Computed values

La2Rh3Zn (P63/mmc) by PET-OMat-S (machine-learned potential) => formation enthalpy -0.7 eV per atom